DFT results

formula  system  method  remark  ionisation energy from the bulk band edge (mean of both faces) [eV]
a free-standing (110) film of 3 cation layers cut from cubic (Fm-3m) ZrO2  bare, held to its symmetry  HSE06 on r2SCAN+rVV10 geometries  this method missed its lab check; keeps its phase only while its symmetry is held; the k-mesh can miss a band edge  6.25
a free-standing (110) film of 8 cation layers cut from polar orthorhombic (Pca21) HfO2  polar axis c, 1×2 cell, bare  one-shot HSE06 on r2SCAN+rVV10 orbitals and geometries  this method missed its lab check; the k-mesh can miss a band edge  7.00
slab model of the tetragonal Hf0.5Zr0.5O2 (112) surface (P42/nmc, free-standing, 8 cation layers)  indices based on a 3.6 × 3.6 × 5.2 Å unit cell, layered Hf/Zr ordering, 2 adsorbed H2O per face, 37 Å² surface cell  one-shot HSE06 on r2SCAN+rVV10 orbitals and geometries  this method missed its lab check; it may have no barrier to the lower form; sensitive to the arrangement of H; only metastable; the k-mesh can miss a band edge  7.84